{"compound": "B20 CoGe", "system": "-1.2% biaxial strain in the (001) plane", "method": "DFT (PBEsol)", "reflectance at 589 nm [%]": 42.81, "real part of the complex refractive index at 589 nm": 2.936, "optical extinction coefficient at a wavelength of 589 nm": 2.246, "real part of the complex refractive index at 193 nm": 1.884, "optical extinction coefficient at a wavelength of 193 nm": 2.997}
{"compound": "ordered Hf0.8Zr0.2S1.2Se0.8", "space_group": "P3m1, No. 156", "system": "at 1 GPa", "method": "HSE06+D3", "calculated energy band gap [eV]": 1.19}